First-principles data

At the PET-OMat-S (machine-learned potential) level, BaSrZr2O6 (I4/mmm) shows a ΔE relative to the Amm2 configuration of 3.307 meV per atom. At the PW91 level, HfZrS3O (Immm) (ordering with Imm2 symmetry, 57% of pairs unlike) (remark: doubtful: it includes the strain energy of another functional's geometry) shows a ΔE relative to the Amm2 configuration of 101.1 meV per atom. At the DFT (PBE) level, KLaTi2O6 (P4/mmm) shows a ΔE relative to the Amm2 configuration of 21.16 meV per atom. According to DFT (PBE), HfZr3O8 (P-42m) has a ΔE relative to the Amm2 configuration of 0.077 meV per atom. At the PET-MAD-S 1.6 (machine-learned potential) level, ordered Zr1.5Ti0.5N (Imma) (Imm2-ordered) shows a ΔE relative to the Amm2 configuration of 4.782 meV per atom. At the PBE+D3(BJ) level, MgCd2ZnSe4 (P1) shows a ΔE relative to the Amm2 configuration of 2.528 meV per atom. At the DFT (r2SCAN) level, In4Al2B2Sb3As5 (C2) shows a ΔE relative to the Amm2 configuration of -3.926 meV per atom. At the DFT (LDA) level, CoNi2B3 (Cmcm) (remark: doubtful: it includes the strain energy of another functional's geometry) shows a ΔE relative to the Amm2 configuration of 0.868 meV per atom. At the MACE-MPA-0 (machine-learned potential) level, ordered In0.75Ga0.25P (Amm2) (C2-ordered) shows a ΔE relative to the Amm2 configuration of -0.001 meV per atom. According to DFT (PBE), Nb2CN (Cmmm) (Cmmm-ordered) (remark: doubtful: it includes the strain energy of another functional's geometry) has a ΔE relative to the Amm2 configuration of -7.912 meV per atom. At the TPSS level, WMoS3O (P1) (remark: doubtful: it includes the strain energy of another functional's geometry) shows a ΔE relative to the Amm2 configuration of -78.69 meV per atom. According to DFT (PBE), BAl3As4 (Amm2) (Imm2-ordered) (remark: doubtful: it includes the strain energy of another functional's geometry) has a ΔE relative to the Amm2 configuration of -0.003 meV per atom.